Calculated properties

Within HISS, Mn(Si) in wadsleyite-type Zn2SiO4 (1 out of 4) is found to have a calculated gap between filled and empty levels of 3.070 eV, a net spin moment of the cell of 3 μB and a largest spin moment on one atom of 2.556 μB.

Within TM, Ni3Bi2Se2 [No. 12] is found to have a density of states within about 0.4 eV of the Fermi level of 0.359 states/eV per atom.

Within HISS, the BaAg2GeS4(100) surface [No. 23] (t_film = 10.0 Å) (remark: doubtful: a label or description may not fit the structure that was computed) is found to have an electron affinity of 3.59 eV.

Pb4Cd3S3Se4 [Cm] was studied in M08-SO, where its calculated band gap equals 3.01 eV.

the Mg2ZnSSe2(100) surface [No. 36] (t_film = 12.3 Å) was studied in HSE, where its mean distance to the nearest neighbour equals 2.437 Å, its distance between the film's outermost nuclei equals 10.51 Å and its shortest distance between two atoms equals 2.384 Å.

the Ba2SrAg(010) surface [No. 62] (t_film = 16.6 Å) was studied in r²SCAN, where its density of states within about 0.2 eV of the Fermi level equals 1.369 states/eV per atom.

KLiTe [No. 129] was studied in optB88-vdW (remark: doubtful), where its hole mass (harmonic mean over directions) equals 0.548 m_e.

the TiPtAuCu(100) surface [No. 119] (t_film = 5.8 Å) was studied in HSE, where its calculated band gap equals 0.00 eV.

Ag2CdSnS4 [No. 6] was studied in r²SCAN, where its calculated gap between filled and empty levels equals 0.000 eV.

V(F)^0 in LiBrF4 [No. 82] (relative to the pure elements, supercell of 48 atoms) was studied in HSE (remark: doubtful: it includes the strain energy of another functional's geometry), where its formation energy equals 2.32 eV.

The (11-20) surface of SrRh2O6 [P-31m] (5.2 Å film) was studied in GGA-PBEsol, where its magnetic moment equals 0.00 μB per atom.

Within GGA-PBEsol, Ni substituting for Zn (site 3 of 3) in Y2Au3Zn4Al [P-4m2] (1 in 16) is found to have a substitution energy of -0.03 eV.